crystal  space group  case  method  remark  result
the reaction SiH2Cl2* → SiHCl2* + H* on Si-terminated TaSi2(10-12) precovered with 7.9 Br per nm²  -  1.53 nm² cell  harmonic transition-state theory on RPBE//rev-vdW-DF2  the layer has a lower arrangement that the search missed; the surface itself rearranges; the layer rearranges into a higher form than its reference, and a lower one may exist; may include a further rebuilding of the surface; the barrier may be far too high, as the top wasn't joined to the reactant; no saddle, as the path falls straight to the products  log10 of the reactive sticking coefficient at 300 °C, neglecting site blocking by the layer -30.2
reaction MoCp(CO)2(NO)* + O* → Mo(cyclo[CCHCHCHCH])(CO)2(NO)* + OH* on Mo(110) precovered with 4.6 O per nm²  -  slab area 1.75 × 10⁻¹⁴ cm² per cell  RPBE//rev-vdW-DF2  the barrier may be too high, as the path starts above the reactants' lowest state; the clean surface's cell may differ in width  TS energy shift, covered minus clean surface, gas-referenced 0.79 eV
beta-SiC  -  O_C–V_Si pair, lowest-energy configuration for each charge state  HSE  not checked against measurements  V_rel (q = +1, EF = VBM) 0.4 Å3; V_rel (q = +1, EF = CBM) 0.0 Å3; minimum dE_f/dε over defect orientations for biaxial tensile strain in the (001) plane, q = +1, EF at the VBM -22 meV/%; (dE_f/dε_∥)_max over orientations, (001) biaxial strain, tension positive, q = +1, EF = E_VBM 0 meV/%; dE_f/dε for uniaxial stress ∥ [110] (ε > 0 in tension, q = +1, EF = E_VBM, min. over orientations) -37 meV/%; max ∂E_form/∂ε for [110] uniaxial stress, tension positive, maximum taken over orientations, charge state q = +1, εF = VBM 37 meV/%
(100) LiF  -  ligand transfer F* + BF2Cl → Cl* + BF3, which hands Cl to a top Li atom (originally bonded to 5 F), periodic surface cell, 1.18 nm² in area  r2SCAN+rVV10  the saddle may be that of another motion  Bader charge of the reacting F atom at the transition state -0.89 e; Bader charge of the reacting B atom at the transition state 2.51 e; Bader charge of the reacting Cl atom at the transition state -0.89 e
amorphous InGaZnO4 with a surface OH density of 6.9 nm⁻²  -  band of the C-C stretch of CH3 bonded to C (mixed with the skeletal bend at SiH2 bonded to N and O; bend of OH bonded to Ga and In; the 4th highest in wavenumber of 4 such; one mode per cell) at the reacting site before the step O-SiH2(NHtBu)* + H2O → O-SiH2(OH)* + tBuNH2 (earlier: SiH2(NHtBu)2 binds at O-H and loses NHtBu as tBuNH2), computational cell 1.2 nm² in area  r2SCAN+rVV10  not checked against measurements; one small patch, and a learned potential made the glass  IR intensity per cell with the field normal to the surface 23 km/mol
reaction SiH4* + Cl* → SiH3* + HCl* on Ni-terminated δ-Ni2Si(100) (axes b < a < c) precovered with 5.7 Cl per nm²  -  slab area 1.05 × 10⁻¹⁴ cm² per cell  r2SCAN+rVV10//rev-vdW-DF2  the same calculation in rev-vdW-DF2 missed its lab check on clean surfaces' barriers; an adsorbed state may be short-lived; the barrier may be too high, as the path starts above the reactants' lowest state  reverse activation barrier from the separately adsorbed products 1.44 eV
non-crystalline In–Ga–Zn oxide with [In]:[Ga]:[Zn] = 1:4:1  -  Ga atom (bonded to 5 O at 1.86 to 2.07 Å), no defects, quench #7  r2SCAN with semicore states  such values missed their lab check; a learned potential made the glass  NQCC C_Q for Ga-71 -15.7 MHz
V2AlC  P63/mmc  interstitial Ga  r²SCAN  not checked against measurements  solution energy of Ga relative to bulk Ga 3.13 eV
cubic CoSi2  Fm-3m, No. 225  Cr diffusing by the vacancy mechanism, substitutional on the Co site, paired with V_Co  r²SCAN  this method missed its lab check; an upper bound  activation energy of diffusion at a fixed vacancy concentration 1.52 eV
initially clean Si(111)-(2×2) adatom–rest-atom surface after adsorption of 10.4 I atoms per nm²  -  removal of one surface atom as SiI4(g), periodic surface cell, 1.53 nm² in area  HSE06//r2SCAN+rVV10  not checked against measurements; a rebuilt layer, which a real surface needn't reach; an upper bound  minimum removal energy over the sites sampled, any ligands coming from the surface -0.25 eV
gas-phase dissociative ionization e⁻ + BMe3(OMe2) → BMe3 + Me2O⁺ + 2 e⁻  -  -  CCSD(T)//ωB97X-D3(BJ)  not checked against measurements  reaction threshold energy from thermochemistry at 0 K 10.15 eV
tetragonal TiAl  P4/mmm, No. 123  freestanding [110]-oriented nanowire, 1.14 nm in diameter,, 4-atom-cell indexing, 18-atom period of composition Al9Ti9, T = 300 K, transport along the wire axis  r²SCAN  not checked against measurements; magnetic here, unlike the bulk, perhaps spuriously; another spin state competes  ballistic conductance 4.24 G₀; area-specific ballistic conductance G_bal/A 0.320 ×10¹⁵ S/m²; area-normalized ballistic conductance relative to bulk 0.380; conductivity ratio σ/σ_bulk assuming equal, constant relaxation times 0.273; G↑/(G↑ + G↓) in the ballistic limit (↑ = majority spin) 53 %
single Ir adatom on Al(111) with both in-plane lattice constants reduced by 1.5%  -  -  GGA-PBEsol  the same calculation in r2SCAN+rVV10 missed its lab check on metal adatoms  adsorption energy relative to the free atom (negative = bound) -7.493 eV
bare monoclinic ZrO2(-111)  -  surface Zr atom (bonded to 5 O, and to I of the adsorbate; 0.8 Å below the adsorbate-free surface's top heavy atom) beside reacted TiI4 (split into I3Ti (on O and Zr) and I (on Zr)), coverage 0.75 per nm²  r2SCAN on r2SCAN+rVV10 geometries  other products may be lower  Q_Bader of Zr (ground state) 2.58 e; net Bader charge of the core-ionized zirconium atom, core-hole charge included 2.61 e
MFM capacitor at V = 0 (film: Pca21 Hf0.5Zr0.5O2 (001), both electrodes: Mo (110))  -  8 cation planes thick, ordered alloy, bcc Mo strained to fit the film, abrupt single-domain model, polarization counted from cubic fluorite, with Al in place of the metal of the electrode's first plane at its top interface, at the top electrode  LDA on r2SCAN+rVV10 geometries  the same calculation in r2SCAN+rVV10 missed its lab check; an electrode reconstructed; includes any change in the interface's bonding  change in electron barrier height on polarisation reversal (pointing away from the electrode minus towards it) 0.58 eV
rutile TiO2  -  Mo_Ti center, charge +1, spin 1/2, about Cs symmetry, nucleus: Ti with 6 O at 1.94 to 2.01 Å, 3.6 Å from the atom with the most spin, mean of 2 alike  r2SCAN on HSE06 geometries  hardly checked against measurements for such a metal; its structure isn't quite that of the measured centre; in a test radical the isotropic part was over 25% off the all-electron value  A_iso(⁴⁷Ti) -4.47 MHz; ⁴⁷Ti anisotropic hyperfine coupling b (A∥ = a + 2b) -0.54 MHz
•N≡Si2Ga dangling bond with an added F, near the interface of Si3N4 on polar-face Al0.25Ga0.75N  -  1.3 Å deep in a-Si3N4 beyond interface no. 1 (metal-polar Al0.25Ga0.75N(0001))  HSE  one site in one model; the passivant doesn't stay bonded at the defect; the defect moves or rebonds away from this site; this method missed its lab check  isotropic N-14 hyperfine coupling constant of the atom with the largest spin density, charge state -1 18.3 MHz
P_Si–H complex near the Si(001)/HfSiO4 interface  -  3.2 Å beneath the top (001) surface of Si in contact with HfSiO4, interface 1  HISS  one site in one model; one charge is only metastable; its depth differs with its charge; the same calculation in HSE06 missed its lab check  thermodynamic charge-state transition energy (+2/+1) from the top of the silicon valence band 1.44 eV
hydrogen interstitial (H_i) in a-In-Sn-Zn-O with In:Sn:Zn = 4:1:1  -  q = -1, hydroxyl site: O coordinated by In (2.19 Å), In (2.28 Å), In (2.49 Å), next O 2.08 Å away from H  r²SCAN  a learned potential made the glass; this method's wavenumbers just missed their lab check  harmonic wavenumber of the O–H stretching mode 3499 cm^-1; length of the O–H bond 0.978 Å; net atomic charge of H from Bader analysis 0.60 e
BPSG dielectric containing three boron and two phosphorus atoms per 14 silicon atoms (represented by Si28B6P4O75)  -  reaction B-O + H2S → B-SH + H-O of one molecule with one B-O bond, one reaction site chosen for a low transition state: 1.37 Å bond, attacked B 3-fold coordinated by O, leaving O linked to 1 B and 1 Si at 118° from the bond  r2SCAN on r2SCAN+rVV10 geometries  barely checked against measurements; the glass is a bond-switching model; probably about 0.2 eV too low, to judge by coupled cluster on molecules; the attacked bond doesn't fully break; a higher saddle may lie on the way  barrier height ΔE‡ relative to the infinitely separated molecule and glass 1.32 eV; activation energy relative to the molecule's lowest-energy state next to the bond 1.50 eV
a-Ta2O5 (4.7 OH/nm²)  -  surface O atom (bonded to H and Ta, and to Ta of the adsorbate; level with the adsorbate-free surface's top heavy atom) beside the adsorbed product of the step O-Ta(NMe2)4* + H2O → O-Ta(NMe2)3(OH)* + HNMe2 (earlier: Ta(NMe2)5 binds at O-H and loses NMe2 as HNMe2), at a coverage of 0.79/nm²  PBEsol ΔSCF on r2SCAN+rVV10 geometries  its lab check passed, but had no case like this; one small patch, and a learned potential made the glass; the surface is metastable, as it has a lower form; the product may have lower forms  O 1s core ionization energy (relative to the vacuum level of the surface with no adsorbate, calibrated using one experimental peak) 536.83 eV; ΔEB(O 1s) relative to the substrate line 1.49 eV
Te-doped Si3Ge (P-4m2, 3.12% of Ge sites substituted, 3.8×10²⁰ cm⁻³)  -  neutral dopants arranged periodically in an ordered alloy, fixed undoped r2SCAN cell, without spin-orbit interaction  TASK on r2SCAN geometries  the same calculation in HSE06 missed its lab check; the sampled k-points may miss some valleys  m*_opt (undoped host + jellium, same electron concentration) 0.430 m_e; bare plasma frequency ωp of the dopant-free host with equally many electrons in jellium 1.55 eV
hydroxylated (-111) facet of m-HfO2 bearing 2.3 terminal and 2.3 bridging OH groups plus 2.3 adsorbed H2O per nm²  -  C atom (bonded to 3 H and N; one of 8 alike) of intact adsorbed Hf(NMe2)4, at a coverage of 0.76/nm²  r2SCAN ΔSCF on r2SCAN+rVV10 geometries  its lab check passed, but had no case like this; at best metastable, as a reacted form is lower; a bond of the surface opens  C 1s core ionization energy (relative to the vacuum level of the surface with no adsorbate, calibrated using one experimental peak) 290.06 eV
non-crystalline In–Ga–Zn oxide with [In]:[Ga]:[Zn] = 4:1:1  -  O atom (bonded to 1 In, 1 Ga and 2 Zn; 2.77 Å from the defect) at an O vacancy with one H 2.6 Å away (charge -1; as H on metal; the missing O was bonded to 3 In and 1 Zn; the metals nearest to the vacant site are Ga at 1.7 Å, In at 1.7 Å, In at 2.5 Å, In at 2.9 Å and Zn at 3.2 Å)  r²SCAN  not checked against measurements; a learned potential made the glass; metals trap two of the electrons, and in HSE06 such forms are almost never as stable as charge +1; without the cell's charged background, about 0.2 eV higher per unit of positive charge; with the core hole its sign may differ  initial-state ΔBE(O 1s) vs. the O mean in the defect-free film -0.17 eV; initial-state chemical shift of the O 1s XPS binding energy from the same atom's defect-free value -0.06 eV
amorphous Ga-Zn oxide (Ga:Zn = 1:5)  -  O atom (bonded to 4 Zn; 3.74 Å from the defect) at interstitial H (charge +1; as a hydroxyl; nearest metals Zn at 2.3 Å, Zn at 2.5 Å, Zn at 2.5 Å, Zn at 2.6 Å and Zn at 2.7 Å)  r²SCAN  not checked against measurements; a learned potential made the glass; without the cell's charged background, about 0.2 eV higher per unit of positive charge; with the core hole its sign may differ  initial-state ΔBE(O 1s) vs. the O mean in the defect-free film -0.02 eV; initial-state chemical shift of the O 1s XPS binding energy from the same atom's defect-free value 0.14 eV
polar orthorhombic (Pca21) HfO2 with La on 12.5% of the cation sites, Si on 6.25% of the cation sites and compensating vacancies on 3.12% of the O sites  -  stress-free, one quasi-random Hf26La4Si2O62 cell, single domain, axis 1 the long one and 3 along the polarization as counted from fluorite  DFT-LDA  not checked against measurements  piezoelectric coefficient e33 -0.51 C m⁻²; piezoelectric coefficient e31 0.25 C m⁻²; piezoelectric coefficient e32 -0.26 C m⁻²; piezoelectric coefficient e15 0.58 C m⁻²; piezoelectric coefficient e24 1.58 C m⁻²
isolated Bi adatom at the B-type step (triangular microfacet) on Ag(111)  -  -  transition-state theory on RPBE with r2SCAN+rVV10's prefactor  the same calculation in r2SCAN+rVV10 missed its lab check on barriers  step-edge diffusion hop rate per path along the lower side of the step at 25 °C 3.3e+06 s⁻¹; step-edge diffusion hop rate per path along the lower side of the step at 100 °C 4.3e+07 s⁻¹; step-edge diffusion hop rate per path along the lower side of the step at 250 °C 7.9e+08 s⁻¹; step-edge diffusion hop rate per path along the lower side of the step at 400 °C 4e+09 s⁻¹
model 3 of an O vacancy near the interface of SiO2 on polar 4H-SiC faces  -  in a-SiO2 0.8 Å from interface 1, the Si-face 4H-SiC(0001)/a-SiO2 interface, site bound to 2 Si  HSE  one site in one model; this method missed its lab check  U_eff = E(q+1) + E(q−1) − 2E(q) at q = +1 -1.73 eV
MgAl2O4 spinel  -  Pb_Al center  r2SCAN with HSE06 band edges  a charge may not be stable; such peaks were too low in GaN; this method missed its lab check on levels  emission peak energy for radiative hole capture in charge state 0 2.55 eV
isolated Co adatom on Ta(110) with 25% Bi in the top layer  -  -  r2SCAN+rVV10  probably depends on the cell's size; functionals disagree on its spin; the added element's arrangement is assumed  d_min(adatom–Ta) at the saddle point of the lowest-energy hopping path 2.32 Å; zTS − z_top(clean) for the lowest-barrier hop 1.14 Å; Bader charge at the transition state for the most favourable hop -0.31 e; abs(ms) of the adatom from Hirshfeld partitioning, saddle point of the lowest-barrier hop 1.80 Bohr magnetons
fluorine-passivated α-Al2O3(0001) with 10.2 fluorine atoms per nm²  -  ligand transfer F* + Al(CH3)3 → CH3* + AlF(CH3)2, which hands CH3 to a top Al atom (originally bonded to 2 O and 2 F; already with 1 CH3 in place of as many F), periodic surface cell, 1.37 nm² in area  r2SCAN+rVV10  not checked against measurements; the starting surface has a lower form  E(most strongly bound state found) − E(separated reactants) -2.35 eV
indium zinc oxide (amorphous, 5 In per 1 Zn)  -  O atom (neighbours Zn at 1.85 Å (which has 3 O), Zn at 1.98 Å (4 O), In at 2.08 Å (4 O); 2.38 Å from the defect) with the most spin in its sphere at interstitial H (charge 0; as H on metal; nearest metals Zn at 1.8 Å, In at 2.2 Å, In at 2.8 Å, In at 3.0 Å and Zn at 3.1 Å)  r²SCAN  a learned potential made the glass; the structure isn't a minimum in HSE06; this form is never the stable one in HSE06  ¹⁷O Fermi contact term -30.0 MHz; oxygen-17 principal hyperfine parameter A of smallest magnitude 18.0 MHz; oxygen-17 principal hyperfine parameter A of intermediate magnitude 19.0 MHz; principal ¹⁷O HFCC (largest in magnitude) -125 MHz